{"formula": "Hf2Fe2Ir2AlGa", "sg": "P-4m2", "case": "2 + 2 superlattice", "xc": "r2SCAN", "volume [Å³ per atom]": 14.5}
{"formula": "Ni₂GaSiGe₂", "sg": "P1", "xc": "PET-OMat-S (machine-learned potential)", "volume [Å³ per atom]": 14.4}
{"formula": "TiNiPt₂AlGa", "sg": "Pmm2", "case": "(1,1) superlattice", "xc": "r2SCAN", "volume [Å³ per atom]": 14.2}
{"formula": "MgHf₂", "sg": "R3̄m", "xc": "PET-MAD-S 1.6 (machine-learned potential)", "volume [Å³ per atom]": 22.6}
{"formula": "AgCuAuBr4", "sg": "I-4", "xc": "GFN1-xTB (tight binding)", "remark": "doubtful: it relaxed to a cell whose proportions differ from the given one's by over 8%", "volume [Å³ per atom]": 31.1}
{"formula": "ordered PdAl₀.₅Ga₀.₅", "sg": "P4/mmm", "case": "(1,1) superlattice", "xc": "r2SCAN", "volume [Å³ per atom]": 14.3}
{"formula": "B₄SbAsP₂", "sg": "Pm", "case": "(2,2) superlattice", "xc": "HSE06", "volume [Å³ per atom]": 13.5}
{"formula": "Ta3Nb3Pt2", "sg": "R-3", "case": "2 + 2 superlattice", "xc": "PET-MAD-S 1.6 (machine-learned potential)", "volume [Å³ per atom]": 17.2}
{"formula": "CVMo", "sg": "P3m1", "case": "(3,3) superlattice", "xc": "PET-MAD-S 1.6 (machine-learned potential)", "volume [Å³ per atom]": 11.7}
{"formula": "YCu3As2", "sg": "P-3m1", "xc": "SCAN+rVV10", "volume [Å³ per atom]": 15.8}
{"formula": "ordered GeS₀.₂₅Se₀.₇₅", "sg": "Pm", "xc": "r2SCAN+rVV10", "volume [Å³ per atom]": 23.0}
{"formula": "Hf₂Zr₂RuRh₃", "sg": "Amm2", "case": "(1,1) superlattice", "xc": "r2SCAN", "volume [Å³ per atom]": 17.7}
{"formula": "ordered InAsTe₀.₅S₀.₅Se₂", "sg": "P3m1", "case": "(1,1) superlattice", "xc": "rev-vdW-DF2", "volume [Å³ per atom]": 25.1}
{"formula": "TaMoC₂", "sg": "P6̄m2", "case": "(3,3) superlattice", "xc": "PBEsol", "volume [Å³ per atom]": 10.7}
{"formula": "TaZn₂Tl", "sg": "P4/mmm", "xc": "PBEsol", "volume [Å³ per atom]": 16.7}
{"formula": "CdZn2Bi2", "sg": "P-3m1", "xc": "SevenNet-0 (machine-learned potential)", "volume [Å³ per atom]": 26.9}